Calculated properties

TlFe2S2 (Cmcm), (0 1 1) slab, outermost layer S, subsurface S and Tl2Fe4, from the bulk band edges by HSE06 hybrid DFT → electron affinity 3.13 eV
Sr4Nb2O9 (P63/m), interstitial H atom (H_i) by r2SCAN with HSE06 band edges → transition level above valence band (+1/-1) 3.67 eV, transition level below conduction band (+1/-1) 1.75 eV
Sr2MoO4 (Pbca), (1 0 0) slab, outermost layer a half-occupied layer of O, subsurface Sr2MoO2 by r2SCAN+U → tensile surface stress averaged over directions 0.8 N/m
Co2Se (Cmcm) by r2SCAN+rVV10 → exfoliation energy 28.5 meV/Å², exfoliation energy 61 meV/atom, layer states at Fermi level 0.69 per eV per atom, layer work function 5.14 eV, layer net moment 3.22 μB per formula unit
half-Heusler MgNiSb (F-43m), (1 1 0) slab, outermost layer MgNiSb, subsurface MgNiSb by r2SCAN meta-GGA → work function 4.26 eV
full-Heusler Co2TiGa, (1 0 0) slab, outermost layer a half-occupied layer of Co, subsurface TiGa by r2SCAN meta-GGA → work function 4.21 eV
MgTe2O5 (Pbcn), Sb-for-Te substitution (Sb_Te) by HSE06 hybrid DFT (remark: further charges may be stable) → transition level above valence band (0/-1) 0.55 eV, transition level below conduction band (0/-1) 2.82 eV
ZnGa3ON3 (P1), O vacancy, site 1a at 0.48 0.48 0.7 by r2SCAN with HSE06 band edges (remark: further charges may be stable) → zero phonon line (electron capture at charge +2) 1.68 eV, relaxation energy (electron capture at charge +2) 0.90 eV, mean phonon energy (electron capture at charge +2) 38 meV, lower bound on the Huang Rhys factor (electron capture at charge +2) 23.9, classical barrier to nonradiative capture (electron capture at charge +2) 0.17 eV, emission peak if radiative (electron capture at charge +2) 0.79 eV
Ir0.375Ti0.625O2 (Pbca), random alloy by r2SCAN meta-GGA → mean nearest neighbour distances (Ti–O) 1.97 Å, mean nearest neighbour distances (Ir–O) 1.99 Å
Al5O3N3 (Pmm2), (0 1 0) slab, outermost layer AlN, subsurface AlN and O, from the bulk band edges by HSE06 hybrid DFT → electron affinity 1.80 eV
FeIr7 (Fm-3m), (111) surface, ending in 4 Ir over FeIr3 by r2SCAN meta-GGA → work function 5.47 eV
rhombohedral LaAlO3 (R-3c), interstitial H, in the growth that favours it most by r2SCAN with HSE06 band edges (remark: further charges may be stable) → formation energy with Fermi level at valence band top (charge +1) -0.81 eV, formation energy with Fermi level at valence band top (charge -1) 7.58 eV
bonshtedtite (Na3Fe(CO3)(PO4)), (1 0 0) slab, outermost layer O, subsurface O and NaFeO2, from the bulk band edges by r2SCAN+U → electron affinity 1.51 eV
MgPdPt2O6 (Cmmm), vacancy on the O sublattice (V_O), site 8p at 0.21 0.37 0 by r2SCAN with HSE06 band edges (remark: further charges may be stable) → emission width at 300 K (hole capture at charge -1) 0.26 eV
perovskite CsCdF3, (2 1 0) slab, outermost layer F (out of CdF2), subsurface Cs (out of CsF) and CdF2, from the bulk band edges by r2SCAN meta-GGA → electron affinity 2.98 eV
Cs3AlP2 (P21/c), (100) surface, ending in Cs over Cs and Cs, from the bulk band edges by HSE06 hybrid DFT → electron affinity 0.28 eV
Sr2RhRuO6 (R-3), (10-14) slab, outermost layer 2 O, subsurface Sr2RhRuO2 by r2SCAN meta-GGA → filled surface states above valence top 0.12 eV, tensile surface stress averaged over directions 0.4 N/m
SnGeO4 (Cmmm), Ge and Sn on each other's sites, charge: 0 by r2SCAN meta-GGA → energy to exchange two nearby atoms -0.13 eV
Ba2CaPd3O6 (Fmmm), vacancy on the Ca sublattice (V_Ca) by r2SCAN with HSE06 band edges (remark: further charges may be stable) → unpaired electrons (charge -1) 1, unpaired electrons (charge -2) 0.00
ZnInGaO4 (R3m), In on Zn's site by r2SCAN with HSE06 band edges (remark: further charges may be stable) → transition level below conduction band (+1/0) 0.03 eV
Mn2Fe(CN)6 (P-31m), (10-10) slab, outermost layer 2 N, subsurface Mn, from the bulk band edges by HSE06 hybrid DFT → ionization potential 6.94 eV
wurtzite ZnO, diffusion of Zn-site Ti via Zn vacancies, charge state 0 by RPA+ on r2SCAN's orbitals (remark: this method missed its lab check) → migration barrier (within the (0 0 1) plane) 1.40 eV
MgCdSn2As4 (I-4), (1 1 0) slab, outermost layer MgSnAs2, subsurface CdSnAs2, from the bulk band edges by r2SCAN+rVV10 → electron affinity 4.61 eV
Cd2(SO4)(OH)2 (C2/c), Mg on Cd's site, in the growth that favours it most by r2SCAN with HSE06 band edges → formation energy with Fermi level at valence band top (charge 0) 0.12 eV
W2Se3S (P-6m2) by r2SCAN+rVV10 → formation energy -0.68 eV per atom
Ni2Sc2O7 (Fd-3m), Ni antisite on the Sc site (Ni_Sc) by HSE06 hybrid DFT → transition level above valence band (0/-1) 0.95 eV, transition level below conduction band (0/-1) 1.06 eV
bcc Nb, diffusion of Nb-site Ru via Nb vacancies by r2SCAN meta-GGA → migration barrier (in all three dimensions) 1.70 eV, top of the highest hop in which the guest moves 1.70 eV, activation energy of diffusion 4.30 eV, vacancy formation energy 2.82 eV, solute-vacancy binding energy (positive if they attract) 0.23 eV [measured: Nb (phase not stated): activation energy of diffusion 460.1 kJ/mol, or 4.769 eV (polycrystal, for Ru, 2026 to 2342 K)]
Bi2Ti2O7 (C2/m), vacancy on the Ti sublattice (V_Ti), in the growth that favours it most by r2SCAN with HSE06 band edges (remark: further charges may be stable) → formation energy with Fermi level at valence band top (charge +3) 2.20 eV, formation energy with Fermi level at valence band top (charge +2) 2.80 eV, formation energy with Fermi level at valence band top (charge +1) 3.49 eV, formation energy with Fermi level at valence band top (charge 0) 4.16 eV, formation energy with Fermi level at valence band top (charge -1) 5.46 eV, formation energy with Fermi level at valence band top (charge -2) 6.91 eV
MoO(OH) (P21/m) by r2SCAN+U+rVV10 → calculated layer band gap 3.08 eV, calculated layer least direct gap 3.42 eV
Ca2Ta2O7 (C2/m), Ti-for-Ta substitution (Ti_Ta), in the growth that favours it most by r2SCAN with HSE06 band edges (remark: further charges may be stable) → formation energy with Fermi level at valence band top (charge +1) 0.85 eV, formation energy with Fermi level at valence band top (charge 0) 2.05 eV, formation energy with Fermi level at valence band top (charge -1) 3.35 eV
beta-Sr2SiO4 (P21/c) by r2SCAN meta-GGA → energy above hull 0.0 meV/atom, cohesive energy 6.10 eV/atom, density 4.54 g/cm³ [measured: Sr2SiO4 (orthorhombic, Pnma): density 4.506 g/cm³]
β-Ga2O3 (C2/m), Be–Zn complex (Be_Ga–Zn_Ga) by r2SCAN meta-GGA → transition level above valence band (0/-1) 0.40 eV, transition level above valence band (-1/-2) 1.01 eV